Computed values

According to MS0, triclinic BaPtS₆ (space group No. 2) (remark: doubtful) has a conduction-band effective mass of 0.86 m₀.